Relaxed structures from a DFT study of NO adsorbed on bare Pd(111)

They can include metastable forms and reference structures, such as a clean host or a free molecule. Learned potentials proposed many of the starting structures, and made any amorphous part.

A slab (NOPd64), relaxed in rev-vdW-DF2 with the first 32 atoms held:
66
Lattice="11.0752 0 0 -5.5376 9.5914 0 0 0 24.156" pbc="T T F"
Pd 0 1.599 5.033
Pd 2.769 1.599 5.033
Pd 5.539 1.599 5.033
Pd 8.308 1.599 5.033
Pd -1.384 3.997 5.033
Pd 1.384 3.997 5.033
Pd 4.154 3.997 5.033
Pd 6.923 3.997 5.033
Pd -2.769 6.395 5.033
Pd 0 6.395 5.033
Pd 2.769 6.395 5.033
Pd 5.539 6.395 5.033
Pd -4.154 8.793 5.033
Pd -1.384 8.793 5.033
Pd 1.384 8.793 5.033
Pd 4.154 8.793 5.033
Pd 1.384 0.799 7.293
Pd 4.154 0.799 7.293
Pd 6.923 0.799 7.293
Pd 9.692 0.799 7.293
Pd 0 3.198 7.293
Pd 2.769 3.198 7.293
Pd 5.539 3.198 7.293
Pd 8.308 3.198 7.293
Pd -1.384 5.595 7.293
Pd 1.384 5.595 7.293
Pd 4.154 5.595 7.293
Pd 6.923 5.595 7.293
Pd -2.769 7.994 7.293
Pd 0 7.994 7.293
Pd 2.769 7.994 7.293
Pd 5.539 7.994 7.293
Pd 11.071 0.001 9.537
Pd 1.382 2.401 9.536
Pd 4.149 2.399 9.534
Pd 6.92 2.4 9.532
Pd 9.688 2.4 9.534
Pd 2.765 4.798 9.534
Pd 5.535 4.798 9.539
Pd 8.304 4.797 9.532
Pd -4.157 7.198 9.534
Pd 4.151 7.196 9.534
Pd 5.534 0 9.555
Pd -0.004 4.819 9.568
Pd -1.386 7.197 9.554
Pd 1.38 7.196 9.554
Pd -2.756 9.585 9.569
Pd 2.747 9.583 9.568
Pd -0.001 1.599 11.805
Pd 2.761 1.604 11.812
Pd 5.535 1.646 11.797
Pd 8.31 1.605 11.803
Pd -1.389 3.991 11.803
Pd 1.387 3.993 11.807
Pd 4.147 3.998 11.805
Pd 6.922 3.997 11.801
Pd -2.812 6.373 11.797
Pd 2.805 6.374 11.801
Pd 5.533 6.399 11.805
Pd -4.162 8.796 11.813
Pd 4.159 8.792 11.807
Pd -0.006 6.356 11.898
Pd -1.423 8.815 11.895
Pd 1.415 8.816 11.899
N -0.003 7.995 13.08
O -0.01 7.997 14.279

A slab (NOPd64), relaxed in vdW-DF2 with the first 32 atoms held:
66
Lattice="11.5682 0 0 -5.7841 10.0183 0 0 0 25.2312" pbc="T T F"
Pd 0 1.671 5.256
Pd 2.892 1.671 5.256
Pd 5.785 1.671 5.256
Pd 8.677 1.671 5.256
Pd -1.446 4.175 5.256
Pd 1.445 4.175 5.256
Pd 4.339 4.175 5.256
Pd 7.231 4.175 5.256
Pd -2.892 6.68 5.256
Pd 0 6.68 5.256
Pd 2.892 6.68 5.256
Pd 5.785 6.68 5.256
Pd -4.339 9.184 5.256
Pd -1.446 9.184 5.256
Pd 1.445 9.184 5.256
Pd 4.339 9.184 5.256
Pd 1.445 0.835 7.618
Pd 4.339 0.835 7.618
Pd 7.231 0.835 7.618
Pd 10.123 0.835 7.618
Pd 0 3.34 7.618
Pd 2.892 3.34 7.618
Pd 5.785 3.34 7.618
Pd 8.677 3.34 7.618
Pd -1.446 5.844 7.618
Pd 1.445 5.844 7.618
Pd 4.339 5.844 7.618
Pd 7.231 5.844 7.618
Pd -2.892 8.349 7.618
Pd 0 8.349 7.618
Pd 2.892 8.349 7.618
Pd 5.785 8.349 7.618
Pd 11.566 0 9.958
Pd -1.447 2.505 9.954
Pd 1.445 2.506 9.957
Pd 4.335 2.503 9.953
Pd 7.23 2.504 9.951
Pd -2.891 5.01 9.951
Pd -0.002 5.033 9.992
Pd 2.889 5.011 9.953
Pd 5.784 5.01 9.957
Pd -4.338 7.518 9.953
Pd -1.443 7.518 9.984
Pd 1.441 7.516 9.982
Pd 4.336 7.516 9.953
Pd -2.875 10.01 9.991
Pd -0.002 10.014 9.985
Pd 2.871 10.008 9.992
Pd 0.006 1.666 12.326
Pd 2.888 1.674 12.334
Pd 5.785 1.725 12.315
Pd 8.689 1.673 12.322
Pd -1.444 4.162 12.322
Pd 1.455 4.166 12.328
Pd 4.339 4.173 12.324
Pd 7.239 4.17 12.319
Pd 2.944 6.649 12.321
Pd -2.939 6.65 12.315
Pd 5.786 6.679 12.324
Pd -4.344 9.185 12.335
Pd 4.351 9.18 12.328
Pd 0.002 6.612 12.443
Pd -1.504 9.217 12.445
Pd 1.505 9.215 12.444
N 0.002 8.348 13.599
O -0.004 8.35 14.806

A slab (NOPd64), relaxed in RPBE with the first 32 atoms held:
66
Lattice="11.2557 0 0 -5.6278 9.7477 0 0 0 24.5496" pbc="T T F"
Pd 0 1.625 5.114
Pd 2.814 1.625 5.114
Pd 5.629 1.625 5.114
Pd 8.443 1.625 5.114
Pd -1.406 4.062 5.114
Pd 1.407 4.062 5.114
Pd 4.221 4.062 5.114
Pd 7.036 4.062 5.114
Pd -2.814 6.5 5.114
Pd 0 6.5 5.114
Pd 2.814 6.5 5.114
Pd 5.629 6.5 5.114
Pd -4.221 8.936 5.114
Pd -1.407 8.936 5.114
Pd 1.407 8.936 5.114
Pd 4.221 8.936 5.114
Pd 1.407 0.812 7.412
Pd 4.221 0.812 7.412
Pd 7.035 0.812 7.412
Pd 9.85 0.812 7.412
Pd 0 3.25 7.412
Pd 2.814 3.25 7.412
Pd 5.629 3.25 7.412
Pd 8.443 3.25 7.412
Pd -1.407 5.686 7.412
Pd 1.406 5.686 7.412
Pd 4.221 5.686 7.412
Pd 7.035 5.686 7.412
Pd -2.814 8.124 7.412
Pd 0 8.124 7.412
Pd 2.814 8.124 7.412
Pd 5.629 8.124 7.412
Pd 5.621 0.002 9.71
Pd 11.248 0.003 9.69
Pd 1.401 2.442 9.689
Pd 4.213 2.44 9.685
Pd 7.03 2.441 9.683
Pd 9.842 2.441 9.687
Pd -0.007 4.902 9.725
Pd 2.807 4.878 9.685
Pd 5.622 4.877 9.69
Pd 8.436 4.877 9.683
Pd -1.412 7.316 9.709
Pd 1.4 7.315 9.708
Pd 4.215 7.315 9.685
Pd 7.028 7.317 9.685
Pd -2.801 9.741 9.726
Pd 2.786 9.74 9.725
Pd -0.007 1.629 11.992
Pd 2.801 1.631 11.999
Pd 8.438 1.632 11.989
Pd 5.618 1.682 11.982
Pd -1.416 4.062 11.989
Pd 1.402 4.064 11.994
Pd 4.208 4.067 11.991
Pd 7.03 4.066 11.987
Pd -2.869 6.478 11.982
Pd 2.849 6.478 11.987
Pd 5.617 6.507 11.991
Pd -4.233 8.943 12
Pd 4.217 8.938 11.994
Pd -0.012 6.473 12.104
Pd -1.445 8.958 12.102
Pd 1.423 8.959 12.105
N -0.009 8.129 13.295
O -0.016 8.131 14.499
